Calculated properties

crystal, symmetry, system, theory, remark, result
tetragonal NiRu₂W, #123, "V_{Ni}× center, 32 atoms/cell", DFT (r2SCAN), -, electronic density of states near the Fermi level (within about 0.4 eV) 0.714 states/eV per atom
rhombohedral Sb₃Se₂, #166, -, rVV10, -, electronic density of states near the Fermi level (within about 0.4 eV) 0.546 states/eV per atom
trigonal C₄Nb₂SiTa, #156, "N_{C} center (next to 3 Nb and 1 Si), site fraction 1/16", DFT (LDA), -, electronic density of states near the Fermi level (within about 0.4 eV) 0.435 states/eV per atom
hexagonal Ir₃O₁₂Sr₅, #189, "Mo_{Ir} center, site fraction 1/6", DFT (r2SCAN), "doubtful: the cells may be in different spin or electronic states, so their differences needn't come from the stated change", electronic density of states near the Fermi level (within about 0.4 eV) 0.277 states/eV per atom
orthorhombic AsPd₈Zn₂, #71, -, optB88-vdW, -, electronic density of states near the Fermi level (within about 0.4 eV) 0.475 states/eV per atom
α-OSn, #129, "Co_{Sn} center, site fraction 1/16", hybrid DFT (HSE06), -, electronic density of states near the Fermi level (within about 0.4 eV) 0.009 states/eV per atom; net spin magnetization integrated over the cell 3 μB; maximum spin magnetic moment on a single atom 2.624 μB
hexagonal AlCuTi₆, #187, "Al_{Ti}× center (site 1 of 2), 24 atoms/cell", DFT (r2SCAN), -, electronic density of states near the Fermi level (within about 0.4 eV) 1.186 states/eV per atom
orthorhombic CoIr₂Mo, #38, -, HSE03, -, electronic density of states near the Fermi level (within about 0.4 eV) 0.444 states/eV per atom; spin polarization around the Fermi energy 20.27 %; maximum spin magnetic moment on a single atom 2.061 μB
monoclinic Mo₁₀PSi₅, #5, "V_{Si}× center (next to 10 Mo), 32 atoms/cell", r2SCAN+D3(BJ)-ATM, -, electronic density of states near the Fermi level (within about 0.4 eV) 0.615 states/eV per atom
monoclinic AlCaMg, #12, -, OFR2, -, electronic density of states near the Fermi level (within about 0.4 eV) 0.566 states/eV per atom
hexagonal Al₅Mn, #182, "V_{Al}× center (site 1 of 3), 36 atoms/cell", DFT (r2SCAN), -, electronic density of states near the Fermi level (within about 0.4 eV) 0.429 states/eV per atom; spin polarization around the Fermi energy -2.34 %; net spin magnetization integrated over the cell 8.869 μB; maximum spin magnetic moment on a single atom 2.381 μB
orthorhombic CuSn₄, #68, -, revTPSS, -, electronic density of states near the Fermi level (within about 0.4 eV) 0.437 states/eV per atom
monoclinic C₃Nb₅Se₆Ta, #8, -, rVV10, -, electronic density of states near the Fermi level (within about 0.4 eV) 0.268 states/eV per atom; ΔE_mix vs. R3̄m Nb₂CSe₂ and R3̄m Ta₂CSe₂ -1.668 meV atom⁻¹
Rh3NiZn4, P4/mmm, "Ga substituting for Zn (14-fold site), 25% Ga", DFT-PBEsol, -, electronic density of states near the Fermi level (within about 0.4 eV) 0.490 states/eV per atom
hexagonal BFe₄Lu, #191, "V_{Lu}× center (20-fold site), 36 atoms/cell", r2SCAN+rVV10, -, electronic density of states near the Fermi level (within about 0.4 eV) 0.576 states/eV per atom; spin polarization around the Fermi energy -42.89 %; net spin magnetization integrated over the cell 51.01 μB; maximum spin magnetic moment on a single atom 2.849 μB
hexagonal CNTaW, #187, "V_{W}× center (next to 6 C), 32 atoms/cell", v2-sregTM, -, electronic density of states near the Fermi level (within about 0.4 eV) 0.233 states/eV per atom
CoMgIn3, Pm-3m, -, WC, -, electronic density of states near the Fermi level (within about 0.4 eV) 0.511 states/eV per atom
monoclinic C₂SiTa, #8, "Ge_{Si} center (site 1 of 2), site fraction 1/12", DFT (r2SCAN), -, electronic density of states near the Fermi level (within about 0.4 eV) 0.305 states/eV per atom
tetragonal Al₄PdSi, #141, -, DFT (r2SCAN), -, electronic density of states near the Fermi level (within about 0.4 eV) 0.250 states/eV per atom
Sc3SiS2, Immm, -, DFT-PBEsol, -, electronic density of states near the Fermi level (within about 0.4 eV) 0.326 states/eV per atom
hexagonal CrFe₃Nb₂, #194, "Hf_{Nb} center, site fraction 1/12", DFT (r2SCAN), doubtful, electronic density of states near the Fermi level (within about 0.4 eV) 0.954 states/eV per atom; spin polarization around the Fermi energy 1.75 %; net spin magnetization integrated over the cell 33.42 μB; maximum spin magnetic moment on a single atom 2.505 μB
hexagonal AgAu₆Mg, #187, "Li_{Au} center (site 2 of 2), site fraction 1/18", sX-LDA, -, electronic density of states near the Fermi level (within about 0.4 eV) 0.221 states/eV per atom
cubic Au₄Mg₃Sn, #229, -, hybrid DFT (HSE06), -, electronic density of states near the Fermi level (within about 0.4 eV) 0.238 states/eV per atom
Au2AgIn2Sn, P-4m2, -, hybrid DFT (HSE06), -, electronic density of states near the Fermi level (within about 0.4 eV) 0.316 states/eV per atom
cubic CTi, -, "Cl_{C} center, site fraction 1/27", DFT (LDA), -, electronic density of states near the Fermi level (within about 0.4 eV) 0.207 states/eV per atom
Ta2NbRu, Fm-3m, "neutral Ta vacancy, 32-atom cell", DFT (r2SCAN), -, electronic density of states near the Fermi level (within about 0.4 eV) 0.724 states/eV per atom
monoclinic AgCu₄Zn₈, #12, -, rMS-RPBEl, -, electronic density of states near the Fermi level (within about 0.4 eV) 0.202 states/eV per atom
rhombohedral FeLa₂Ru₃, #166, -, hybrid DFT (HSE06), -, electronic density of states near the Fermi level (within about 0.4 eV) 0.592 states/eV per atom; spin polarization around the Fermi energy -23.80 %; maximum spin magnetic moment on a single atom 3.248 μB
Ta3NbCo12, P-6m2, "neutral Co-on-Ta antisite (site 2 of 2), 48-atom cell", DFT (r2SCAN), -, electronic density of states near the Fermi level (within about 0.4 eV) 0.833 states/eV per atom; spin polarization around the Fermi energy -56.32 %; maximum spin magnetic moment on a single atom 1.943 μB
orthorhombic GaS₄Se₂Ta₄Te₂, #44, -, r2SCAN+SOC, -, electronic density of states near the Fermi level (within about 0.4 eV) 0.299 states/eV per atom
Al8C3N4, R-3m, "Mn substituting for Al (next to 1 C and 3 N), 1 in 24", hybrid DFT (HSE06), -, electronic density of states near the Fermi level (within about 0.4 eV) 0.069 states/eV per atom; spin polarization around the Fermi energy 33.52 %; maximum spin magnetic moment on a single atom 3.657 μB
LaAu2Ge2, I4/mmm, "Cd substituting for Au, 1 in 10", hybrid DFT (HSE06), -, electronic density of states near the Fermi level (within about 0.4 eV) 0.205 states/eV per atom